- HfMnN2 in I4_1/amd, No. 141: r2SCAN m_net per magnetic atom (spins free to rotate) 4.51 μ_B
- FeI3 in Fd-3m, No. 227: r²SCAN+U+rVV10 m_net per magnetic atom (spins free to rotate) 0.00 μ_B
- Mn2NF3 in F-43m, No. 216: r²SCAN+U+rVV10 m_net per magnetic atom (spins free to rotate) 4.00 μ_B
- MgCu2O4 in Fd-3m, No. 227: r²SCAN+U m_net per magnetic atom (spins free to rotate) 2.00 μ_B
- FeI in F-43m: r²SCAN+U+rVV10 m_net per magnetic atom (spins free to rotate) 0.00 μ_B
- α-Cu3V2O8 in P-1: r²SCAN+U m_net per magnetic atom (spins free to rotate) 0.00 μ_B
- Ru2MgO6 in P4_2/mnm, No. 136: r2SCAN m_net per magnetic atom (spins free to rotate) 0.00 μ_B
- Ti5Zr3Fe3Li4Na9O27 in P1, No. 1: r2SCAN m_net per magnetic atom (spins free to rotate) 1.67 μ_B
- CuMoO3 in R-3m: r²SCAN+U+rVV10 m_net per magnetic atom (spins free to rotate) 0.00 μ_B
- CuO in P4_2/m, No. 84: r²SCAN+U m_net per magnetic atom (spins free to rotate) 0.00 μ_B